DFT results

Si₂O₃S in C2/m, scheme: MBD-FI, parts: layers
functional: HSE06 without dispersion (on r2SCAN+rVV10's structures)
HSE06 exfoliation energy without dispersion correction: -1.5 meV/Å^2

Ba₂Y₂Ni₄Ir₃H₂ in C2/m
functional: DFT (r2SCAN)
remark: the magnetic order is undecided
largest atom-resolved magnetic moment: 0.16 μ_B
saturation magnetic polarisation Js: 0.00 T
Fermi-level spin polarization magnitude: 0.00 %
energy by which FM order is favored over the best competing order: -0.8 meV per magnetic atom

NdPaO₄ in P4/mmm
functional: hybrid DFT (HSE06)
remark: 4f levels left out
theoretical Eg (direct): 4.05 eV

Na₅B₆C₂N₄ in P3̄
functional: r2SCAN+rVV10
mean atomic volume: 17.9 A^3/atom